compound  symmetry  system  method  result
Ta2V3Mn  R-3m  on the lattice of Zr2V3Mn  AM05  electronic DOS in a window of about ±0.2 eV centered on the Fermi energy 0.522 states/eV per atom
Li3SbSe3S  Cm  -  vdW-DF3-opt2  ΔE_mix vs. I-42m Li3SbS4 and I-42m Li3SbSe4 0.349 meV/atom
cesium azide  R-3m  -  TPSS  calculated smallest valence-to-conduction band gap at the same k-point 4.420 eV
Zr3MoS4Se2Te2  P1  -  LDA  magnetic moment 0.00 μB per atom
LaZrNi4Ga2  P-6m2  -  r2SCAN+rVV10  atomic volume 16.0 Å3/atom
TaTiSi2C4  P3m1  -  BLYP  electronic DOS in a window of about ±0.2 eV centered on the Fermi energy 0.316 states/eV per atom
VNb  Cmmm  on the lattice of TaNb  PBEsol  electronic DOS in a window of about ±0.2 eV centered on the Fermi energy 1.998 states/eV per atom; ⟨vF⟩ 3.488 10⁵ m/s
NbSiAs  P4/nmm  using the NbSiSb cell parameters  PBEsol  electronic DOS in a window of about ±0.2 eV centered on the Fermi energy 0.262 states/eV per atom